monoclinic GeC3O8 in C2 by PBEsol → average C-site bond length (4 nearest neighbors) 1.400 Å
monoclinic Sn2CSi5 in Pm by PBE → average C-site bond length (4 nearest neighbors) 2.113 Å